| Formula | Case | Method | Remark | log10 of the reactive uptake coefficient at 300 °C, excluding site blocking by the layer |
|---|---|---|---|---|
| the reaction MoCl4* → MoCl3* + Cl* on Mo(110) precovered with 5.3 H per nm² | 1.12 nm² cell | harmonic transition-state theory on r2SCAN+rVV10//rev-vdW-DF2 | the same calculation in rev-vdW-DF2 missed its lab check on clean surfaces' barriers; the barrier may be too low, as DFT didn't follow the whole path; may be too fast, as any rise to the separated fragments isn't counted | 0.0 |